First-principles data

With r²SCAN+U, we obtain for F4 Mg1 Mn1 [Cmmm] a principal EFG component V$_{zz}$ at the Mg site of 1.15 ×10²¹ V/m², an EFG asymmetry (Mg) of 0.20, a magnitude of the Mg quadrupole coupling constant of 5.55 MHz, a highest nuclear quadrupole resonance frequency of magnesium of 1.65 MHz, a principal EFG component V$_{zz}$ at the Mn site of 1.02 ×10²¹ V/m² and an EFG asymmetry (Mn) of 0.39.

With DFT-r2SCAN, we obtain for CrFe4Ir [F-43m] a principal EFG component V$_{zz}$ at the Cr site of 0.00 ×10²¹ V/m², a principal EFG component V$_{zz}$ at the Fe site of -6.96 ×10²¹ V/m², an EFG asymmetry (Fe) of 0.00 and a principal EFG component V$_{zz}$ at the Ir site of 0.00 ×10²¹ V/m².

With DFT-r2SCAN, we obtain for Na2LiScF6 [P21/c] a principal EFG component V$_{zz}$ at the Na site of -0.64 ×10²¹ V/m², an EFG asymmetry (Na) of 0.71, a magnitude of the Na quadrupole coupling constant of 1.62 MHz, a highest nuclear quadrupole resonance frequency of sodium of 0.873 MHz, a principal EFG component V$_{zz}$ at the Li site of 0.024 ×10²¹ V/m² and an EFG asymmetry (Li) of 0.47.

With DFT-r2SCAN, we obtain for Ge1 La2 Pd6 [C2/m] a principal EFG component V$_{zz}$ at the La site of 1.14 ×10²¹ V/m², an EFG asymmetry (La) of 0.28, a magnitude of the La quadrupole coupling constant of 5.68 MHz, a highest nuclear quadrupole resonance frequency of lanthanum of 1.21 MHz, a principal EFG component V$_{zz}$ at the Ge site of -6.61 ×10²¹ V/m² and an EFG asymmetry (Ge) of 0.46.